Calculated properties

[r2SCAN] a-In-Zn-O (cation ratio In:Zn = 5:1), O atom (bonded to 2 In and 1 Zn; 2.90 Å from the defect) at an O vacancy (charge 0; the missing O was bonded to 2 In and 2 Zn; nearest metals In at 1.6 Å, Zn at 1.9 Å, In at 2.2 Å, Zn at 2.7 Å and In at 3.8 Å) (remark: not checked against measurements; a learned potential made the glass; it may ionize in a larger cell; with the core hole its sign may differ): initial-state O 1s core-level binding energy shift relative to the O average in the defect-free film = -0.29 eV, O 1s binding energy shift in the initial-state approximation, relative to the same atom without the defect = 0.22 eV
[r2SCAN] a-InGaZnO (In:Ga:Zn = 3:1:2), O atom (bonded to 2 In, 1 Ga and 1 Zn; to 1 In, 1 Ga and 1 Zn without the defect; 2.54 Å from the defect) at an O vacancy holding two H (charge 0; as two H on metals; the missing O was bonded to 1 In and 2 Zn; nearest metals Zn at 2.0 Å, In at 2.0 Å, Zn at 2.3 Å, In at 3.2 Å and Ga at 3.5 Å) (remark: not checked against measurements; a learned potential made the glass; with the core hole its sign may differ): initial-state O 1s core-level binding energy shift relative to the O average in the defect-free film = -0.37 eV, O 1s binding energy shift in the initial-state approximation, relative to the same atom without the defect = -0.14 eV
[r2SCAN] a-In-Ga-O (cation ratio In:Ga = 1:1), O atom (bonded to 1 In and 3 Ga; 2.51 Å from the defect) at an O vacancy holding two H (charge 0; as two H on metals; the missing O was bonded to 2 In and 2 Ga; nearest metals Ga at 2.2 Å, Ga at 2.2 Å, In at 2.3 Å, In at 2.8 Å and In at 3.4 Å) (remark: not checked against measurements; a learned potential made the glass; with the core hole its sign may differ): initial-state O 1s core-level binding energy shift relative to the O average in the defect-free film = 0.73 eV, O 1s binding energy shift in the initial-state approximation, relative to the same atom without the defect = 0.09 eV
[r2SCAN] a-In₂O₃, O atom (bonded to 3 In; to 4 In without the defect; 2.71 Å from the defect) at interstitial H (charge -1; as a hydroxyl; nearest metals In at 2.6 Å, In at 2.7 Å, In at 2.7 Å, In at 2.8 Å and In at 2.9 Å) (remark: not checked against measurements; a learned potential made the glass; it may ionize in a larger cell; metals trap two of the electrons, and in HSE06 such forms are almost never as stable as charge +1; includes a lasting rearrangement of the glass; without the cell's charged background, about 0.2 eV higher per unit of positive charge; with the core hole its sign may differ): initial-state O 1s core-level binding energy shift relative to the O average in the defect-free film = -0.25 eV, O 1s binding energy shift in the initial-state approximation, relative to the same atom without the defect = -0.44 eV
[r2SCAN] a-InGaZnO (In:Ga:Zn = 5:1:6), O atom (of a hydroxyl; neighbours In at 2.18 Å (which has 5 O), In at 2.22 Å (6 O), In at 2.55 Å (6 O); H at 0.971 Å; 0.97 Å from the defect) at interstitial H (charge +1; as a hydroxyl; nearest metals In at 2.6 Å, In at 2.7 Å, In at 2.7 Å, Zn at 2.9 Å and Ga at 2.9 Å) (remark: not checked against measurements; a learned potential made the glass; includes a lasting rearrangement of the glass; without the cell's charged background, about 0.2 eV higher per unit of positive charge; with the core hole its sign may differ): initial-state O 1s core-level binding energy shift relative to the O average in the defect-free film = 1.11 eV, O 1s binding energy shift in the initial-state approximation, relative to the same atom without the defect = 1.71 eV
[r2SCAN] amorphous Ga-Zn oxide (Ga:Zn = 5:1), O atom (bonded to 3 Ga; to 2 Ga and 1 Zn without the defect; 3.23 Å from the defect) at interstitial H (charge -1; as a hydroxyl; nearest metals Ga at 2.4 Å, Ga at 2.5 Å, Ga at 2.5 Å, Ga at 2.6 Å and Zn at 2.6 Å) (remark: not checked against measurements; a learned potential made the glass; metals trap two of the electrons; includes a lasting rearrangement of the glass; without the cell's charged background, about 0.2 eV higher per unit of positive charge; with the core hole its sign may differ): initial-state O 1s core-level binding energy shift relative to the O average in the defect-free film = -0.16 eV, O 1s binding energy shift in the initial-state approximation, relative to the same atom without the defect = -0.07 eV
[r2SCAN] a-In-Zn-O (cation ratio In:Zn = 1:3), O atom (bonded to 1 In and 3 Zn; 3.96 Å from the defect) at interstitial H (charge -1; as a hydroxyl; nearest metals Zn at 2.3 Å, Zn at 2.4 Å, Zn at 2.5 Å, Zn at 2.5 Å and Zn at 2.5 Å) (remark: not checked against measurements; a learned potential made the glass; it may ionize in a larger cell; metals trap two of the electrons, and in HSE06 such forms are almost never as stable as charge +1; without the cell's charged background, about 0.2 eV higher per unit of positive charge; with the core hole its sign may differ): initial-state O 1s core-level binding energy shift relative to the O average in the defect-free film = 0.28 eV, O 1s binding energy shift in the initial-state approximation, relative to the same atom without the defect = 0.08 eV
[r2SCAN] a-InGaZnO (In:Ga:Zn = 1:3:6), O atom (bonded to 2 Ga and 2 Zn; 2.98 Å from the defect) at an O vacancy holding one H (charge +1; as H on metal; the missing O was bonded to 2 Ga and 2 Zn; nearest metals Zn at 1.8 Å, Ga at 1.9 Å, Ga at 2.4 Å, Zn at 2.4 Å and Ga at 3.5 Å) (remark: not checked against measurements; a learned potential made the glass; without the cell's charged background, about 0.2 eV higher per unit of positive charge; with the core hole its sign may differ): initial-state O 1s core-level binding energy shift relative to the O average in the defect-free film = 0.86 eV, O 1s binding energy shift in the initial-state approximation, relative to the same atom without the defect = 0.02 eV
[r2SCAN] a-InGaZnO (In:Ga:Zn = 1:3:2), O atom (bonded to 1 In and 2 Ga; to 1 In, 1 Ga and 2 Zn without the defect; 1.59 Å from the defect) at an O vacancy (charge +2; the missing O was bonded to 3 Ga; nearest metals Ga at 1.9 Å, Ga at 2.1 Å, Ga at 2.4 Å, Ga at 3.3 Å and Ga at 3.3 Å) (remark: not checked against measurements; a learned potential made the glass; includes a lasting rearrangement of the glass; without the cell's charged background, about 0.2 eV higher per unit of positive charge; with the core hole its sign may differ): initial-state O 1s core-level binding energy shift relative to the O average in the defect-free film = 0.42 eV, O 1s binding energy shift in the initial-state approximation, relative to the same atom without the defect = -0.07 eV
[r2SCAN] amorphous In-Ga-Zn oxide (In:Ga:Zn = 10:1:1), O atom (bonded to 1 In, 1 Ga and 1 Zn; to 2 In, 1 Ga and 1 Zn without the defect; 2.29 Å from the defect) at an O vacancy with one H 3.3 Å away (charge -1; as H on metal; the missing O was bonded to 2 Ga and 1 Zn; the metals nearest to the vacant site are Ga at 1.6 Å, In at 2.0 Å, Ga at 2.2 Å, Zn at 3.3 Å and In at 3.7 Å) (remark: not checked against measurements; a learned potential made the glass; it may ionize in a larger cell; metals trap two of the electrons, and in HSE06 such forms are almost never as stable as charge +1; includes a lasting rearrangement of the glass; without the cell's charged background, about 0.2 eV higher per unit of positive charge; with the core hole its sign may differ): initial-state O 1s core-level binding energy shift relative to the O average in the defect-free film = 0.08 eV, O 1s binding energy shift in the initial-state approximation, relative to the same atom without the defect = 0.15 eV
[r2SCAN] a-In-Zn-O (cation ratio In:Zn = 1:5), O atom (neighbours Zn at 1.97 Å (which has 4 O), Zn at 1.98 Å (4 O), Zn at 1.99 Å (4 O), In at 2.10 Å (5 O); 3.58 Å from the defect) at an O vacancy (charge +2; the missing O was bonded to 1 In and 2 Zn; nearest metals In at 2.1 Å, Zn at 2.3 Å, Zn at 2.4 Å, Zn at 3.1 Å and Zn at 3.1 Å) (remark: not checked against measurements; a learned potential made the glass; without the cell's charged background, about 0.2 eV higher per unit of positive charge; with the core hole its sign may differ): initial-state O 1s core-level binding energy shift relative to the O average in the defect-free film = 0.04 eV, O 1s binding energy shift in the initial-state approximation, relative to the same atom without the defect = 0.61 eV
[r2SCAN] a-InGaZnO (In:Ga:Zn = 2:1:2), O atom (bonded to 1 In, 1 Ga and 1 Zn; 3.67 Å from the defect) at interstitial H (charge +1; as a hydroxyl; nearest metals In at 2.6 Å, Zn at 2.7 Å, In at 2.7 Å, Ga at 2.7 Å and In at 3.0 Å) (remark: not checked against measurements; a learned potential made the glass; without the cell's charged background, about 0.2 eV higher per unit of positive charge; with the core hole its sign may differ): initial-state O 1s core-level binding energy shift relative to the O average in the defect-free film = -0.23 eV, O 1s binding energy shift in the initial-state approximation, relative to the same atom without the defect = 0.04 eV
[r2SCAN] a-Ga-Zn-O (cation ratio Ga:Zn = 1:1), O atom (bonded to 1 Ga and 2 Zn; 3.66 Å from the defect) at an O vacancy (charge +2; the missing O was bonded to 1 Ga and 3 Zn; nearest metals Ga at 2.1 Å, Zn at 2.2 Å, Zn at 2.3 Å, Zn at 2.4 Å and Zn at 3.7 Å) (remark: not checked against measurements; a learned potential made the glass; without the cell's charged background, about 0.2 eV higher per unit of positive charge; with the core hole its sign may differ): initial-state O 1s core-level binding energy shift relative to the O average in the defect-free film = 0.03 eV, O 1s binding energy shift in the initial-state approximation, relative to the same atom without the defect = 0.13 eV
[r2SCAN] a-InGaZnO (In:Ga:Zn = 1:4:1), O atom (bonded to 3 Ga and 1 Zn; 3.95 Å from the defect) at an O vacancy with one H 3.1 Å away (charge -1; as H on metal; the missing O was bonded to 3 Ga; the metals nearest to the vacant site are Ga at 1.6 Å, Ga at 2.3 Å, Ga at 2.6 Å, Ga at 3.0 Å and Zn at 3.2 Å) (remark: not checked against measurements; a learned potential made the glass; it may ionize in a larger cell; metals trap two of the electrons, and in HSE06 such forms are almost never as stable as charge +1; includes a lasting rearrangement of the glass; without the cell's charged background, about 0.2 eV higher per unit of positive charge; with the core hole its sign may differ): initial-state O 1s core-level binding energy shift relative to the O average in the defect-free film = 0.07 eV, O 1s binding energy shift in the initial-state approximation, relative to the same atom without the defect = 0.21 eV
[r2SCAN] amorphous In-Ga oxide (In:Ga = 1:5), O atom (bonded to 1 In and 2 Ga; 3.25 Å from the defect) at interstitial H (charge +1; as a hydroxyl; nearest metals Ga at 2.4 Å, In at 2.6 Å, Ga at 2.7 Å, Ga at 2.9 Å and Ga at 3.0 Å) (remark: not checked against measurements; a learned potential made the glass; without the cell's charged background, about 0.2 eV higher per unit of positive charge; with the core hole its sign may differ): initial-state O 1s core-level binding energy shift relative to the O average in the defect-free film = 0.33 eV, O 1s binding energy shift in the initial-state approximation, relative to the same atom without the defect = 0.34 eV
[r2SCAN] a-In-Ga-O (cation ratio In:Ga = 2:1), O atom (bonded to 3 In and 1 Ga; 3.21 Å from the defect) at an O vacancy (charge 0; the missing O was bonded to 2 In and 2 Ga; nearest metals In at 1.7 Å, Ga at 1.7 Å, In at 2.1 Å, Ga at 2.9 Å and Ga at 3.6 Å) (remark: not checked against measurements; a learned potential made the glass; includes a lasting rearrangement of the glass; with the core hole its sign may differ): initial-state O 1s core-level binding energy shift relative to the O average in the defect-free film = 0.01 eV, O 1s binding energy shift in the initial-state approximation, relative to the same atom without the defect = -0.17 eV
[r2SCAN] amorphous InGaZnO₄ cooled from the melt at 270 K/ps, O atom (bonded to 2 In and 2 Zn; 2.97 Å from the defect) at an O vacancy with one H 4.0 Å away (charge +1; as H on metal; the missing O was bonded to 1 In and 2 Zn; the metals nearest to the vacant site are Zn at 1.8 Å, In at 2.2 Å, Zn at 2.3 Å, In at 2.8 Å and Ga at 3.1 Å) (remark: not checked against measurements; a learned potential made the glass; includes a lasting rearrangement of the glass; without the cell's charged background, about 0.2 eV higher per unit of positive charge; with the core hole its sign may differ): initial-state O 1s core-level binding energy shift relative to the O average in the defect-free film = -0.19 eV, O 1s binding energy shift in the initial-state approximation, relative to the same atom without the defect = 0.26 eV
[r2SCAN] a-InGaZnO (In:Ga:Zn = 3:1:1), O atom (bonded to 3 In; to 4 In without the defect; 3.27 Å from the defect) at an O vacancy (charge 0; the missing O was bonded to 2 In, 1 Ga and 1 Zn; nearest metals Ga at 1.4 Å, In at 2.0 Å, In at 2.2 Å, Zn at 2.6 Å and Ga at 3.2 Å) (remark: not checked against measurements; a learned potential made the glass; it may ionize in a larger cell; with the core hole its sign may differ): initial-state O 1s core-level binding energy shift relative to the O average in the defect-free film = 0.14 eV, O 1s binding energy shift in the initial-state approximation, relative to the same atom without the defect = -0.26 eV
[r2SCAN] a-In-Zn-O (cation ratio In:Zn = 2:1), O atom (of a hydroxyl; neighbours Zn at 1.99 Å (which has 4 O), In at 2.30 Å (6 O), In at 2.46 Å (6 O); H at 0.983 Å; 0.98 Å from the defect) at interstitial H (charge +1; as a hydroxyl; nearest metals Zn at 2.4 Å, Zn at 2.6 Å, In at 2.7 Å, In at 2.9 Å and In at 2.9 Å) (remark: not checked against measurements; a learned potential made the glass; without the cell's charged background, about 0.2 eV higher per unit of positive charge; with the core hole its sign may differ): initial-state O 1s core-level binding energy shift relative to the O average in the defect-free film = 1.17 eV, O 1s binding energy shift in the initial-state approximation, relative to the same atom without the defect = 1.56 eV
[r2SCAN] a-In-Ga-O (cation ratio In:Ga = 3:1), O atom (bonded to 3 In and 1 Ga; to 2 In and 2 Ga without the defect; 3.59 Å from the defect) at an O vacancy holding one H (charge +1; as H on metal; the missing O was bonded to 2 In and 2 Ga; nearest metals Ga at 1.9 Å, In at 2.3 Å, Ga at 2.4 Å, In at 2.5 Å and Ga at 3.4 Å) (remark: not checked against measurements; a learned potential made the glass; the structure isn't a minimum in HSE06; includes a lasting rearrangement of the glass; without the cell's charged background, about 0.2 eV higher per unit of positive charge; with the core hole its sign may differ): initial-state O 1s core-level binding energy shift relative to the O average in the defect-free film = -0.03 eV, O 1s binding energy shift in the initial-state approximation, relative to the same atom without the defect = -0.28 eV
[r2SCAN] a-InGaZnO (In:Ga:Zn = 3:2:1), O atom (bonded to 1 Ga and 2 Zn; 2.97 Å from the defect) at an O vacancy (charge 0; the missing O was bonded to 1 Ga and 3 Zn; nearest metals Zn at 1.6 Å, Ga at 1.7 Å, Zn at 2.3 Å, Zn at 2.5 Å and In at 3.2 Å) (remark: not checked against measurements; a learned potential made the glass; with the core hole its sign may differ): initial-state O 1s core-level binding energy shift relative to the O average in the defect-free film = 0.05 eV, O 1s binding energy shift in the initial-state approximation, relative to the same atom without the defect = 0.32 eV
[r2SCAN] a-InGaZnO (In:Ga:Zn = 1:1:2), O atom (neighbours Ga at 1.85 Å (which has 4 O), Ga at 1.92 Å (4 O), In at 2.10 Å (6 O); 2.37 Å from the defect) at interstitial H (charge -1; as H on metal; nearest metals Ga at 1.7 Å, Zn at 1.8 Å, Zn at 2.3 Å, Ga at 2.4 Å and Ga at 3.5 Å) (remark: not checked against measurements; a learned potential made the glass; usually not the lowest form at this charge; without the cell's charged background, about 0.2 eV higher per unit of positive charge; with the core hole its sign may differ): initial-state O 1s core-level binding energy shift relative to the O average in the defect-free film = -0.36 eV, O 1s binding energy shift in the initial-state approximation, relative to the same atom without the defect = -0.59 eV
[r2SCAN] amorphous In-Ga-Zn oxide (In:Ga:Zn = 2:3:1), O atom (bonded to 1 In and 2 Ga; 3.23 Å from the defect) at interstitial H (charge +1; as a hydroxyl; nearest metals Ga at 2.3 Å, Ga at 2.6 Å, In at 2.6 Å, In at 3.0 Å and Ga at 3.0 Å) (remark: not checked against measurements; a learned potential made the glass; without the cell's charged background, about 0.2 eV higher per unit of positive charge; with the core hole its sign may differ): initial-state O 1s core-level binding energy shift relative to the O average in the defect-free film = -0.01 eV, O 1s binding energy shift in the initial-state approximation, relative to the same atom without the defect = 0.04 eV
[r2SCAN] a-Ga-Zn-O (cation ratio Ga:Zn = 1:2), O atom (bonded to 1 Ga and 3 Zn; to 1 Ga and 2 Zn without the defect; 3.43 Å from the defect) at an O vacancy (charge 0; the missing O was bonded to 4 Zn; nearest metals Zn at 1.7 Å, Zn at 1.8 Å, Zn at 2.0 Å, Zn at 3.1 Å and Zn at 3.3 Å) (remark: not checked against measurements; a learned potential made the glass; with the core hole its sign may differ): initial-state O 1s core-level binding energy shift relative to the O average in the defect-free film = -0.41 eV, O 1s binding energy shift in the initial-state approximation, relative to the same atom without the defect = 0.14 eV